compound & case & functional & remark & mean net Bader charge on the cations of cation layer 1 [e] & mean net Bader charge on the cations of cation layer 2 [e] & mean net Bader charge on the cations of cation layer 3 [e] & mean net Bader charge on the cations of cation layer 4 [e] & mean net Bader charge on the cations of cation layer 5 [e] & mean net Bader charge on the cations of cation layer 6 [e] \\
\hline
MFM capacitor at V = 0 (film: Pca21 Hf$_{0.5}$Zr$_{0.5}$O$_{2}$ (001), both electrodes: TiN (111) with Ti termination) & 8 cation planes thick, ordered alloy, rock-salt TiN strained to fit the film, abrupt single-domain model, polarization counted from cubic fluorite, with 1/2 O added and 1/2 H added for each outermost cation at its top interface, polarized away from the top interface, planes counted from the interface that the polarization points away from & r2SCAN+rVV10 & not checked against measurements; the film became distorted at an interface & 2.60 & 2.67 & 2.67 & 2.67 & 2.67 & 2.63 \\